First-principles data

Within r2SCAN+D3(BJ), a substitutional P impurity at the Se site (next to 2 Nb and 1 W) in NbWS<sub>3</sub>Se (P1, #1) (1 in 4) is found to have a ΔE<sub>sub</sub> of 1.59 eV. Sn substituting for Al (next to 3 As and 1 P) in Al2PAs (R3m) (1 in 14) was studied in PET-MAD-S 1.6 (machine-learned potential), where its ΔE<sub>sub</sub> equals 1.35 eV. A substitutional Nb impurity at the Zr site in Ba<sub>2</sub>ZrSnO<sub>6</sub> (P4/mmm, #123) (1 in 4) was studied in PBEsol, where its ΔE<sub>sub</sub> equals 2.34 eV. A substitutional Sb impurity at the Ge site in W<sub>2</sub>GeSi<sub>3</sub> (P2/m, #10) (1 in 4) was studied in r2SCAN, where its ΔE<sub>sub</sub> equals 1.84 eV. Within LDA, Sb substituting for Te in Mo2S3Te (P-6m2) (1 in 6) (remark: doubtful: it includes the strain energy of another functional's geometry) is found to have a ΔE<sub>sub</sub> of 0.54 eV. A substitutional P impurity at the Si site (site 1 of 3) in SnSiC<sub>2</sub> (P3m1, #156) (1 in 9) was studied in PBE (remark: doubtful: it includes the strain energy of another functional's geometry), where its ΔE<sub>sub</sub> equals 1.98 eV. A substitutional Bi impurity at the Te site (next to 3 Pt) in HfPtSe<sub>2</sub>Te<sub>2</sub> (P3m1, #156) (1 in 8) was studied in rev-vdW-DF2 (remark: doubtful: it includes the strain energy of another functional's geometry), where its ΔE<sub>sub</sub> equals 0.45 eV. A substitutional Ta impurity at the Zr site (site 2 of 2) in ZrSnSSe<sub>3</sub> (Cm, #8) (1 in 6) was studied in PET-OMat-S+D3(BJ) (machine-learned potential), where its ΔE<sub>sub</sub> equals 1.58 eV. A substitutional In impurity at the Si site (site 1 of 2) in HfSnSi<sub>2</sub>O<sub>8</sub> (I-4m2, #119) (1 in 6) was studied in PBE (remark: doubtful: it includes the strain energy of another functional's geometry), where its ΔE<sub>sub</sub> equals 7.55 eV. Within PET-OMAD-S (machine-learned potential), a substitutional Se impurity at the Sb site (next to 1 Cd and 3 Sn) in CdSnSb<sub>2</sub> (R3m, #160) (1 in 14) is found to have a ΔE<sub>sub</sub> of -0.20 eV. Within SevenNet-l3i5+D3(BJ) (machine-learned potential), a substitutional O impurity at the N site in wurtzite aluminum nitride (under +2.4% of biaxial strain in the (0001) plane, 1 in 24) is found to have a ΔE<sub>sub</sub> of -1.60 eV. A substitutional vanadium impurity at the Ta site in TaW<sub>2</sub>MoN<sub>4</sub> (P-3m1, #164) (1 in 4) was studied in r2SCAN, where its ΔE<sub>sub</sub> equals -0.45 eV. Within revPBE, Sr substituting for Ba in BaPtSi3 (I4mm) (1 in 5) (remark: doubtful: it includes the strain energy of another functional's geometry) is found to have a ΔE<sub>sub</sub> of -0.10 eV. A substitutional N impurity at the O site in quartz-type germanium dioxide (1 in 18) was studied in PBEsol, where its ΔE<sub>sub</sub> equals 4.65 eV. S substituting for N in CdZrN2 (R-3m) (1 in 14) was studied in PBE (remark: doubtful: it includes the strain energy of another functional's geometry), where its ΔE<sub>sub</sub> equals 0.44 eV. Within SevenNet-0 (machine-learned potential), a substitutional Al impurity at the Co site in ZrCo<sub>2</sub> (Fd-3m, #227) (1 in 16) is found to have a ΔE<sub>sub</sub> of -0.71 eV.